First-principles data

Q: What does r²SCAN+rVV10 give for CsK₂TlI₄ in No. 10?
A: The conduction-band effective mass is 0.62 m0.

Q: What does r2SCAN meta-GGA give for Rb₂BrClF₈ in No. 71?
A: The conduction-band effective mass is 11.00 m0.

Q: What does r²SCAN+rVV10 give for HgIn₄P₄S in No. 160?
A: The conduction-band effective mass is 0.09 m0.

Task: estimate the r2SCAN meta-GGA result for BiHfSbO₆ in No. 163.
Answer: conduction-band effective mass 0.48 m0

Task: estimate the r²SCAN+U+rVV10 result for MgMnCl₄ in No. 166.
Answer: conduction-band effective mass 1.80 m0

Task: estimate the r2SCAN meta-GGA result for TlZnPO4 in P21.
Answer: conduction-band effective mass 0.75 m0

Q: What does r2SCAN meta-GGA give for ZrAuAl in No. 216?
A: The conduction-band effective mass is 0.45 m0.

Task: estimate the r2SCAN meta-GGA result for RbNaCN₂ in No. 13.
Answer: conduction-band effective mass 0.68 m0

Task: estimate the r²SCAN+U+rVV10 result for TlNiRuCl₆ in No. 149.
Answer: conduction-band effective mass 5.10 m0

Task: estimate the HSE06 hybrid DFT result for lacunar spinel GaV4Se8 in F-43m.
Answer: conduction-band effective mass 4.40 m0

Task: estimate the r²SCAN+rVV10 result for C₁₃H₁₃F₂IN₂ in No. 2.
Answer: conduction-band effective mass 4.70 m0

Task: estimate the r2SCAN meta-GGA result for SnF₃ in No. 15.
Answer: conduction-band effective mass 0.96 m0